DFT results

Sc5SiSe2S2 (C2/m, no. 12) / r²SCAN / heat of formation -1.79 eV per atom
Ag2CrGaO4 (C2/m, no. 12) / LDA / highest spin magnetic moment among all atomic sites 2.601 μ_B
ordered Cs0.25Rb0.25K0.5Cl (P2/m, no. 10), neutral chlorine interstitial (Cl(i)), supercell of 32 atoms / r2SCAN+rVV10 / theoretical largest energy gap near the Fermi level 3.783 eV / theoretical E_gap (HOMO-LUMO) 1.109 eV
Mo2TiSe3Te3 (Cm, no. 8) / LDA (remark: doubtful: it includes the strain energy of another functional's geometry) / heat of formation -0.57 eV per atom
Ti3Nb3GeSi2 (P-62m, no. 189) / PET-MAD-S 1.6 (machine-learned potential) / GH 87.06 GPa / isotropic Young's modulus in the Voigt–Reuss–Hill (VRH) scheme 221.7 GPa / elastic stiffness c11 281.1 GPa / elastic stiffness c12 99.02 GPa / elastic stiffness c13 117.4 GPa / elastic stiffness c33 239.8 GPa
Nb5Cr (Cmmm, no. 65), (010) slab, thickness t = 6.7 Å / r²SCAN (remark: doubtful) / electronic DOS in a window of about ±0.2 eV centered on the Fermi energy 1.202 states/eV per atom
theta-TaN / v2-sregTM / electronic DOS in a window of about ±0.4 eV centered on the Fermi energy 0.043 states/eV per atom
ordered In0.5Ga0.5Te0.5S2.5 (P1, no. 1) / GGA-PBEsol (remark: doubtful: it relaxed to a cell whose proportions differ from the given one's by over 8%) / direction-averaged hole mass mh (harmonic mean) 0.825 m0 / GH 9.35 GPa / isotropic Young's modulus in the Voigt–Reuss–Hill (VRH) scheme 23.42 GPa / maximum phonon frequency at Γ (simulation cell) 373.3 cm⁻¹ / ΔH_mix relative to In2TeS5 (P1) and Ga2TeS5 (P1) 1.457 meV per atom / ν_VRH 0.252
FePt4PdP (P4/mmm, no. 123), neutral palladium vacancy defect (VPd), supercell of 28 atoms / r²SCAN (remark: not the ground state) / average outward displacement of the defect's nearest neighbors -0.060 Å / maximum host-atom displacement 0.067 Å
Sc2VO5 (I-4, no. 82), indium atom occupying a vanadium lattice site (In(V)) (4-fold site), 1-in-5 replacement / PBE0 / theoretical E_gap (HOMO-LUMO) 0.000 eV / net spin magnetization integrated over the cell 3 μ_B / highest spin magnetic moment among all atomic sites 0.645 μ_B
In2Ga2Al3N7 (Cm, no. 8) / HSE / theoretical largest energy gap near the Fermi level 2.589 eV / theoretical E_gap (HOMO-LUMO) 2.589 eV
BaHgAsF (P4/nmm, no. 129), (100) slab, thickness t = 6.7 Å / r²SCAN / conduction band minimum below the vacuum level 3.18 eV